First-principles data

We ran DFT-HSE06 on La_Y in AlY3O (space group Pm-3m) (1-in-24 replacement) and found that its density of states within about 0.4 eV of the Fermi energy is 0.500 states/eV per atom.